| formula | space group | case | theory | vacuum work function [eV] |
|---|---|---|---|---|
| ZrNiSi | Pnma | (001) surface plane, outermost layer Zr, subsurface Si | DFT (r2SCAN) | 3.44 |
| Sn3IrS8 | R-3m | (10-17) surface plane, outermost layer S (out of 3 S), subsurface S, 2 S (out of 3 S), 2 Sn, S (out of 3 S) and S | r2SCAN+rVV10 | 5.92 |
| Sr5Bi3 | P63/mcm | (10-11) surface, ending in SrBi over Sr | r2SCAN+rVV10 | 3.14 |
| Fe3Co2Al3 | R3m | (0001) surface plane, outermost layer a half layer of Fe, subsurface Al, Co and Fe | DFT (r2SCAN) | 4.00 |